First-principles data

r²SCAN predicts that Ba3Mn2O8 in R-3m, No. 166 has a net magnetization of 0.31 μ_B/atom.

PBEsol+SOC predicts that Gd3ScO in Pm-3m, No. 221 (under biaxial strain of -2.4% in the (001) plane) (remark: not the ground state) has a net magnetization of 4.28 μ_B/atom.

HSEsol predicts that CuAl2-type FeGe2 (+2.4% biaxial (110) strain at constant perpendicular cell length) has a net magnetization of 0.72 μ_B/atom.

optB88-vdW+SOC predicts that Rh3CoGa2 in P-3m1 has a net magnetization of 0.43 μ_B/atom.